Computed values

The (010) surface of Bi2InSbTe6 (Imm2) (12.7 Å film) was studied in GGA-PBEsol, where its calculated E_gap equals 0.00 eV.

Within GGA-PBEsol, a neutral Pd-on-La antisite in BaLaPd2Sb2 (P-3m1) (24-atom cell) (remark: doubtful) is found to have a density of states within about 0.4 eV of the Fermi energy of 0.557 states/eV per atom.

Bi substituting for Ca in K2NiF4-type Ca2SiO4 (I4/mmm) (1 in 18) was studied in GGA-PBEsol, where its total magnetic moment per cell equals 1 μB and its maximum local spin moment equals 0.160 μB.

Within r²SCAN, Zr6V5BiC2 (R3m) (middle pair) is found to have a lattice parameter a of 8.715 Å, a c-axis lattice parameter of 21.74 Å and a minimum Bi–Bi separation of 4.560 Å.

Within HSE, a neutral In vacancy (VIn) in Zr3Co2In3 (P31m) (periodic cell with 24 atoms) is found to have a density of states within about 0.4 eV of the Fermi energy of 0.430 states/eV per atom.

The (001) surface of Ta2WGe3Si3 (C2) (19.8 Å film) was studied in DFT-LDA (remark: doubtful: it includes the strain energy of another functional's geometry), where its surface energy per unit area equals 2.18 J/m2.

Within HSE, Cs2InCl5 (I4mm) is found to have an average volume per atom of 38.0 A^3/atom.

Within BLYP, MoW3Pt4 (Fmm2) is found to have a density of states within about 0.4 eV of the Fermi energy of 0.640 states/eV per atom.

The (010) surface of WTi2VC4 (C2/m) (6.0 Å film) was studied in r²SCAN, where its density of states within about 0.2 eV of the Fermi energy equals 0.493 states/eV per atom.

Within WC, Pd3AgZn (C2/m) is found to have a density of states within about 0.4 eV of the Fermi energy of 0.492 states/eV per atom.

Within r2SCAN+SOC, YRh2As2 (100) (P4/nmm) (film thickness 6.2 Å) is found to have a vacuum work function of 4.22 eV.

Within GGA-PBEsol, the (100) surface of Mg3IrCu (Cmcm) (8.9 Å film) is found to have a surface energy per unit area of 1.14 J/m2.